| compound | symmetry | case | method | remark | result |
|---|---|---|---|---|---|
| MgZn7Se8 | F-43m | Ag on Mg's site, an ordered alloy | DD-RSH-CAM | a lower state may be missing; a further charge may be stable; this method missed its lab check | most positive thermodynamically stable charge state 1 e; lower end of the stable charge-state range -1 e |
| TiN/o-Hf$_{0.5}$Zr$_{0.5}$O$_2$/TiN stack in short circuit ((001)-oriented Pca2_1 film, Ti-terminated (111) electrodes) | - | cation-ordered monodomain film of 10 cation layers, rocksalt TiN electrodes strained to the film lattice, sharp interfaces, P relative to cubic fluorite | PBEsol on r2SCAN+rVV10 geometries | the same calculation in r2SCAN+rVV10 missed its lab check; includes any change in the interface's bonding | electron barrier change ΔΦ$_n$ upon polarization switching (away from the electrode minus toward it) 0.42 eV |
| hafnium zirconate | Pc | nitrogen interstitial, total spin moment of 1 μB in the -2 charge state and 0 μB in the -3 charge state | HISS | one charge is never the lowest (negative U); the same atoms are lower as another defect; the host also self-traps holes; such values missed their lab check | vertical PL energy, valence band hole captured by the defect at q = -3 1.79 eV; vertical photoionization energy for hole emission from charge state -2 5.17 eV |
| 4H-carborundum | P6$_3$mc | vanadium dopant on a silicon site, 4H polytype, charge 0, spin 1/2, on the quasi-cubic site of Si, about Cs symmetry, nucleus: Si with 4 C at 1.87 to 1.90 Å, 3.07 Å from the atom with the most spin, mean of 2 alike | PBEsol on HSE06 geometries | a mean over unlike nuclei or directions; not a gapped ground state in this method; the isotropic part lacks core polarization | Fermi-contact hyperfine coupling a for silicon-29 -30.2 MHz; anisotropic ²⁹Si hyperfine constant b (A∥ = a + 2b) -1.30 MHz |
| O on N's site with added H near the interface of pseudomorphic Al0.25Ga0.75N on GaN(0001) | - | 3.4 Å into the Al0.25Ga0.75N from interface 1, the Ga face, (0001), of GaN against Al0.25Ga0.75N | HSE | one site in one model; its depth differs with its charge; not checked against measurements | binding energy (positive if bound) relative to interstitial H 5.0 Å into the Al0.25Ga0.75N (Fermi level at the VBM of GaN) -0.19 eV; binding energy (positive if bound) relative to interstitial H 5.0 Å into the Al0.25Ga0.75N (Fermi level at mid-gap of GaN) -0.19 eV |
| W(110)–amorphous SiO$_2$–W(110) junction with O added at an areal density of 1.8 nm⁻² | - | O atom (bonded to 1 Si at 1.64 Å and 2 W at 2.07 to 2.20 Å; 2.5 Å from the defect's centre; 1.6 Å into the amorphous SiO2 from the electrode's outer plane) at a W vacancy (in the electrode's outer plane) in a stack | LAK ΔSCF on r2SCAN geometries | atoms' shifts narrowly missed their lab check; one small model of the interface; the stack has a lower, rebuilt form; the oxide's binding energies are probably too high | O 1s BE (vs. E$_F$, calibrated to one measured line) 531.42 eV |
| a-InGaZnO (In:Ga:Zn = 1:1:4) | - | O atom (neighbours Zn at 1.94 Å (which has 4 O), Zn at 2.02 Å (4 O), Zn at 2.13 Å (3 O), In at 2.15 Å (5 O); 2.59 Å from the defect) at an O vacancy (charge 0; the missing O was bonded to 1 In and 3 Zn; nearest metals Zn at 1.5 Å, Zn at 1.6 Å, Zn at 1.6 Å, In at 2.4 Å and Zn at 3.6 Å), 1 eV broadening applied, energy calibrant: measured ZnO peak | LAK with a full core hole on r2SCAN geometries | such values missed their lab check; a learned potential made the glass | O K-edge absorption onset at a cross section of 0.25 Mb 531.75 eV; centroid energy of the O K-edge absorption spectrum between 528 and 548 eV 538.40 eV; O K-edge XAS peak position (1st of 2 peaks) 534.3 eV; O K-edge NEXAFS peak energy (2nd peak out of 2) 542.3 eV |
| ligand redistribution MoH(O)$_2$Br(g) + BH$_3$(g) → MoH$_2$(O)$_2$(g) + BH$_2$Br(g) | - | - | CCSD(T)//ωB97X-D3(BJ) | not checked against measurements | ΔH$_r$(T = 298 K) 70.8 kJ mol⁻¹ |
| hexagonal lanthanum(III) oxide | - | complex of a vacancy on the lanthanum sublattice and a hafnium dopant on a lanthanum site, charge +1, spin 1/2, about C1 symmetry, nucleus: O with 1 O at 1.33 Å and 5 La at 2.75 to 2.95 Å, 1.33 Å from the atom with the most spin | HSE | a lower, rearranged state exists; the sign means little, as η is near 1 | quadrupolar coupling constant χ of oxygen-17 -13.7 MHz; η$_Q$ 0.99 |
| vacant O site near the boundary between Al$_2$SiO$_5$ and GaN(0001) | - | 0.8 Å deep in a-Al$_2$SiO$_5$ on Ga-face GaN (0001), interface 1 | TASK | one site in one model; a lower structure may be missing; the same calculation in HSE06 missed its lab check | trap energy E$_T$ − E$_V$ for the +2/+1 transition, with respect to the GaN valence band 1.88 eV |
| shorted capacitor of polar (Pca21) Hf0.5Zr0.5O2 (001) on Ti-ended TiN(111) and under Au(111) | - | 8 cation planes thick, ordered alloy, rock-salt TiN and fcc Au strained to fit the film, abrupt single-domain model, polarization counted from cubic fluorite, polarized toward the top interface | LDA on r2SCAN+rVV10 geometries | not checked against measurements; an electrode reconstructed | out-of-plane electric field in the film (negative when opposite to the polarization) 11.7 MV/cm |
| HCOOH(a) → HCOO(a) + H(a) on the Ru(10-15) surface with a preadsorbed oxygen density of 8.9 atoms/nm² | - | A = 1.35 nm² | RPBE//rev-vdW-DF2 | not checked against measurements; the search may have missed a lower arrangement of the layer | ΔE of reaction with adsorbates at infinite separation 0.05 eV |
| planar-constrained hexagonal h-GaN with 16.7% of the cations replaced by Zn and 16.7% by Ti | - | wz (0001) in-plane lattice, ε$_∥$ = +2%, 1 SQS, Ga$_{32}$Zn$_8$Ti$_8$N$_{48}$ | r2SCAN+rVV10 | not checked against measurements | a-axis length 3.274 Å; unit-cell dimension along the c axis 4.753 Å |
| amorphous indium-zinc oxide (5:1 In:Zn) | - | O atom (bonded to 3 In and 1 Zn; 3.36 Å from the defect) at an O vacancy holding one H (charge -1; as H on metal; the missing O was bonded to 3 In; nearest metals In at 1.9 Å, In at 2.0 Å, In at 3.4 Å, In at 3.5 Å and Zn at 3.5 Å) | HSE06 on r2SCAN geometries | such values missed their lab check; a learned potential made the glass; it may ionize in a larger cell; metals trap two of the electrons, and in HSE06 such forms are almost never as stable as charge +1 | C_Q(¹⁷O) 2.53 MHz |
| initially clean m-ZrO$_2$(001) with 16.8 HF/nm² adsorbed (rearranged structure) | - | removal of one surface atom as H2O(g), cell area 1.07 nm² | HSE06//r2SCAN+rVV10 | not checked against measurements; a rebuilt layer, which a real surface needn't reach; an upper bound | energy required for removal at the least strongly held site found, any ligands being taken from the surface 0.87 eV |
| HF/fluorinated α-Al$_2$O$_3$(0001), θ(HF) = 4.4 nm⁻², bridging F before adsorption 15.3 nm⁻² | - | cell area 1.37 nm² | r2SCAN+rVV10 | a rebuilt layer, which a real surface needn't reach | highest occupied energy level in the top half of the slab with respect to vacuum -9.01 eV; conduction band minimum of the slab's upper half relative to vacuum -1.93 eV |
| gas-phase protolysis MoH2(EtCp)2 + HCOOH → MoH2(EtCp)(HCOO) + EtCpH | - | EtCpH: 1-ethylcyclopentadiene | transition-state theory with Eckart tunneling on PBE0-D3(BJ)//ωB97X-D3(BJ) | the same calculation in ωB97M-V missed its lab check on rates | log10 of the bimolecular rate constant in cm³/(molecule·s) at 100 °C (high-pressure limit) -33.5; log10 of the bimolecular rate constant in cm³/(molecule·s) at 200 °C (high-pressure limit) -29.7; log10 of the bimolecular rate constant in cm³/(molecule·s) at 300 °C (high-pressure limit) -27.1; log10 of the bimolecular rate constant in cm³/(molecule·s) at 400 °C (high-pressure limit) -25.3 |
| Hf$_{0.5}$Zr$_{0.5}$O$_2$/SiO$_2$ on a (001)-oriented silicon substrate | - | Si atom (bonded to 1 H at 1.72 Å and 4 Si at 2.33 to 2.52 Å; bonded to the added H; 7.4 Å into the Si from the Si/SiO2 interface at the channel's upper face) at interstitial H (charge -1; 7.4 Å into the Si from the Si/SiO2 interface at the channel's lower face) in a stack | HSE06 ΔSCF | atoms' shifts narrowly missed their lab check; one small model of the interface; the frozen core made Si's shifts 12% too large in test molecules | Si 2p core-level shift (CLS) referenced to the same atom in the defect-free cell -0.45 eV |
| single Na adatom on clean Ge(100)-p(2×2) with buckled dimers | - | - | transition-state theory on PBEsol with r2SCAN+rVV10's prefactor | the same calculation in r2SCAN+rVV10 missed its lab check on barriers; it lies within the top layers, so is no ordinary adatom; only a scale, as the barrier is under 3 kT | rate constant k$_{hop}$(100 °C) per path, easiest direction 1.1e+11 s⁻¹; rate constant k$_{hop}$(250 °C) per path, easiest direction 2.5e+11 s⁻¹; rate constant k$_{hop}$(400 °C) per path, easiest direction 3.9e+11 s⁻¹ |
| titanium monosilicide | Pnma | phosphorus interstitial, a further low-energy site, P surrounded by 4 Ti and 2 Si, offset 1.85 Å from the closest undisplaced Ti position | r2SCAN+rVV10 on rescaled r2SCAN geometries | not checked against measurements | ΔE without ZPE vs. the lowest-energy r2SCAN site (P next to 4 Ti and 4 Si) 0.15 eV |
| ferroelectric orthorhombic hafnium dioxide | - | titanium dopant on a hafnium site, charge -1, spin 1/2, about C1 symmetry, nucleus: Hf with 7 O at 2.05 to 2.29 Å, 3.37 Å from the atom with the most spin | HSE | the electron may be partly the host's own | atomic spin population (Voronoi partitioning) 0.001 electrons; d-projected spin magnetization within the atom's PAW sphere 0.001 electrons |
| zinc-blende InP | F-43m | interstitial As, neutral, 1 unpaired electron | r²SCAN | its structure depends on the supercell's size | on-site force constant of As along the softest direction 10.0 eV/Å²; As self-force constant in the principal direction of intermediate stiffness 10.0 eV/Å²; on-site force constant of As along the stiffest direction 11.1 eV/Å² |
| diamond (carbon) | - | complex of tin at a substitutional site and nitrogen at a substitutional site, charge 0, spin 1/2, about Cs symmetry, nucleus: Sn with 1 N at 1.85 Å and 3 C at 1.88 to 1.92 Å, part of the defect, 2.61 Å from the atom with the most spin | HSE | the isotropic part lacks core polarization | principal ¹¹⁹Sn hyperfine coupling constant of smallest magnitude 65.9 MHz; intermediate-magnitude principal component of the tin-119 hyperfine interaction 77.5 MHz; tin-119 hyperfine tensor eigenvalue with the largest absolute value 95.2 MHz |
| ZrO$_2$ + 6.25 at.% Al + 6.25 at.% V (cation basis), orthorhombic Pbca, antipolar | - | fully relaxed, single Zr$_{28}$Al$_2$V$_2$O$_{64}$ SQS | GGA-PBEsol | not checked against measurements | shortest pseudocubic lattice parameter 4.972 Å; intermediate pseudo-cubic cell parameter 5.041 Å; longest pseudocubic lattice parameter 5.200 Å |